Calculated properties

| Compound | Symmetry | Functional | Result |
|---|---|---|---|
| B3 Co7 | P6₃mc | r2SCAN | closest Co–B contact distance 2.01 angstrom |
| Cu1 F6 H1 K1 | P1 | r2SCAN | closest H–F contact distance 1.07 angstrom; closest Cu–F contact distance 1.76 angstrom; closest K–F contact distance 2.67 angstrom |